Calculated properties

DFT-r2SCAN run on tantalum diffusion in the Ir lattice (remark: this method missed its lab check) finished: vacancy-mediated migration barrier of substitutional Ta on Ir sites, as an Ta–vacancy pair = 2.84 eV